Ta2NbO7F (space group Cmmm), (120) surface, ending in O over TaO by DFT-r2SCAN → occupied surface-state energy referenced to the valence band top 0.33 eV, mean in-plane tensile surface stress 2.0 N/m
Ba₃Si₂B₆O₁₆ (010) (space group P1̄), Ba termination above O by DFT-r2SCAN → occupied surface-state energy referenced to the valence band top 0.39 eV, mean in-plane tensile surface stress -0.6 N/m
FeVO₄·H₂O (010) (space group P1̄), H (out of OH) termination above O, H, O (out of OH) and Fe by r2SCAN+U → occupied surface-state energy referenced to the valence band top 0.16 eV, mean in-plane tensile surface stress 0.6 N/m
K3Na(SO4)2 (space group P-3m1), (0001) surface, ending in half a plane of K over O by DFT-r2SCAN → occupied surface-state energy referenced to the valence band top 0.13 eV, mean in-plane tensile surface stress 0.1 N/m
Sr₃BiP (010) (space group Pnma), half a layer of SrBi termination above Sr by r2SCAN+rVV10 → occupied surface-state energy referenced to the valence band top 0.41 eV, lowest empty surface level below the bottom of the conduction band 0.28 eV, mean in-plane tensile surface stress 0.0 N/m
Sr2YbTaO6 (space group P21/c), (10-1) surface, ending in O over O and O by DFT-r2SCAN → occupied surface-state energy referenced to the valence band top 0.20 eV, mean in-plane tensile surface stress 1.3 N/m
ScIn(PO₄)₂ (100) (space group I4̄m2), 2 O termination above ScInP₂O₄ by DFT-r2SCAN → occupied surface-state energy referenced to the valence band top 0.34 eV, lowest empty surface level below the bottom of the conduction band 0.17 eV, mean in-plane tensile surface stress 2.0 N/m
Bi₃InO₆ (213̄4) (space group R3̄), O termination above O and Bi₂O by DFT-r2SCAN → occupied surface-state energy referenced to the valence band top 0.26 eV, mean in-plane tensile surface stress 0.9 N/m